Calculated properties

r2SCAN+SOC gives ordered P$_{2}$Se$_{0.5}$Te$_{2.5}$ (No. 12) (remark: doubtful) a density of states within about 0.2 eV of the Fermi level of 0.355 states/eV per atom.